At the r2SCAN+rVV10 level, a free-standing (101) film of 5 cation layers cut from tetragonal (P42/nmc) ZrO2 (indexed on a 3.6 × 3.6 × 5.2 Å cell, with 4 × (O replaced by NH) on each face per 45 Å² cell) (remark: not checked against measurements) shows a surface stress f_xx (x along the 7.19 Å cell edge, tensile > 0) of 1.70 N/m, a τ_⊥ (surface stress normal to the 7.19 Å cell edge, tension positive) of 2.23 N/m and a magnitude of the surface stress f_xy (x along the 7.19 Å cell edge) of 0.12 N/m.